amorphous InGaZnO4 (a-InGaZnO4), O atom (bonded to 2 Ga and 1 Zn; 2.94 Å from the defect) at an O vacancy (charge 0; the missing O was bonded to 2 Ga and 1 Zn; nearest metals Ga at 1.6 Å, Zn at 1.6 Å, Ga at 1.7 Å, Zn at 3.1 Å and In at 3.3 Å) / LAK on r²SCAN geometries (remark: such values missed their lab check; a learned potential made the glass) / ¹⁷O QCC (C_Q) 4.98 MHz
amorphous Ga-Zn oxide (Ga:Zn = 2:1), O atom (bonded to 2 Ga and 1 Zn at 1.86 to 2.06 Å), defect-free, quenched sample 1 / LAK on r²SCAN geometries (remark: such values missed their lab check; a learned potential made the glass) / ¹⁷O QCC (C_Q) 4.80 MHz
amorphous oxide with a metal composition of In:Ga:Zn = 3:1:2, O atom (neighbours Ga at 1.84 Å (which has 5 O), In at 2.07 Å (4 O), In at 2.15 Å (6 O); 3.86 Å from the defect) at interstitial H (charge -1; as H on metal; nearest metals Zn at 1.7 Å, In at 1.9 Å, In at 2.8 Å, Zn at 3.0 Å and Zn at 3.2 Å) / LAK on r²SCAN geometries (remark: such values missed their lab check; a learned potential made the glass; usually not the lowest form at this charge; includes a lasting rearrangement of the glass) / ¹⁷O QCC (C_Q) 4.49 MHz / electric field gradient asymmetry parameter 0.32
amorphous In-Ga-Zn oxide (In:Ga:Zn = 5:1:6), O atom (bonded to 2 In and 1 Ga; to 3 In and 1 Ga without the defect; 1.73 Å from the defect) at interstitial H (charge +1; as a hydroxyl; nearest metals Zn at 2.5 Å, In at 2.6 Å, In at 2.7 Å, In at 3.1 Å and Ga at 3.2 Å) / DFT-r2SCAN (remark: such values missed their lab check; a learned potential made the glass) / ¹⁷O QCC (C_Q) 2.06 MHz / electric field gradient asymmetry parameter 0.81
amorphous In-Ga-Zn oxide (In:Ga:Zn = 2:1:1), O atom (bonded to 2 In, 1 Ga and 1 Zn; 3.95 Å from the defect) at an O vacancy holding two H (charge 0; as two H on metals; the missing O was bonded to 4 In; nearest metals In at 1.9 Å, In at 2.4 Å, In at 2.6 Å, In at 3.5 Å and In at 3.6 Å) / LAK on r²SCAN geometries (remark: such values missed their lab check; a learned potential made the glass; includes a lasting rearrangement of the glass) / ¹⁷O QCC (C_Q) 1.06 MHz
amorphous oxide with a metal composition of In:Ga:Zn = 1:1:2, O atom (bonded to 2 In, 1 Ga and 1 Zn; 3.14 Å from the defect) at an O vacancy holding one H (charge +1; as H on metal; the missing O was bonded to 1 In, 1 Ga and 2 Zn; nearest metals Zn at 1.6 Å, In at 2.0 Å, Ga at 2.5 Å, Zn at 3.1 Å and Zn at 3.3 Å) / HSE06 on r²SCAN geometries (remark: such values missed their lab check; a learned potential made the glass; includes a lasting rearrangement of the glass) / ¹⁷O QCC (C_Q) -3.68 MHz